First-principles data

| Formula | Symmetry | Functional | Energy relative to the Pmc21 structure [meV/atom] |
|---|---|---|---|
| ordered CdSe0.5Te0.5 | No. 160 | GGA-PBEsol | 4.29 |